Calculated properties

formula; space group; theory; square root of the a-axis mean-square displacement of B at 298 K [Å]; rms displacement of B along the b axis at 298 K [Å]; rms displacement of B along c at 298 K [Å]
NiNbB; Cmcm, No. 63; r²SCAN; 0.062; 0.065; 0.057